Computed values

| Compound | Space group | System | Theory | Remark | Lowest value of q among the stable charge states [e] |
|---|---|---|---|---|---|
| ordered AlSb<sub>0.125</sub>As<sub>0.875</sub> | F-43m, cubic | Sb-site H, chemically ordered alloy | HSE06 | a charge may not be stable; a further charge may be stable | -2 |
| ordered Mg<sub>0.25</sub>Zn<sub>0.75</sub>Se | P-43m, cubic | Zn-site Sb, chemically ordered alloy | HSE06 | - | -1 |
| α-calcium fluoride | - | Ca-site Pb | r²SCAN with HSE06 band edges | a charge may not be stable; a further charge may be stable | -4 |
| 1T-HfS2 | P-3m1 | K on Hf's site | DD-RSH-CAM | a lower state may be missing | -3 |
| paratellurite (tellurium dioxide) | - | Ag interstitial | r²SCAN with HSE06 band edges | a lower state may be missing | -1 |
| Al7BN8 | Cm | Nb on Al's site, an ordered alloy, on the 4b site with 4 N neighbours at a mean 1.90 Å | DD-RSH-CAM | a charge may not be stable; the carriers may be the host's own | -4 |
| rhombohedral barium titanate | R3m, rhombohedral | Ti-site Rh | DD-RSH-CAM | the carriers may be the host's own; a charge may not be stable; a further charge may be stable | -3 |
| ferroelectric lithium niobate | - | Li-site Ir | DD-RSH-CAM | a further charge may be stable | -4 |
| ordered In<sub>0.25</sub>Al<sub>0.75</sub>P | P-43m, cubic | Al-site Ru, chemically ordered alloy | HSE06 | a charge may not be stable | -2 |
| ordered ZnSe<sub>0.25</sub>S<sub>0.75</sub> | P-43m, cubic | Mg interstitial, chemically ordered alloy | r²SCAN with HSE06 band edges | a lower state may be missing; the guest may have taken a host atom's site; a further charge may be stable | 0.00 |